HISS run on alpha-quartz SiO2, fluorine on the oxygen site adjacent to an oxygen-site vacancy, spin-polarized, total moment 1 μB at charge state 0 and 0 μB at charge state -1, not the lowest-energy structure but a metastable one at charge state -1 (remark: such barriers missed their lab check, and real ones can be far lower) finished: Eb,n (classical, CC diagram, q = 0 before capture) = 0.03 eV, Marcus activation energy for electron capture by the defect in charge state 0 = 0.03 eV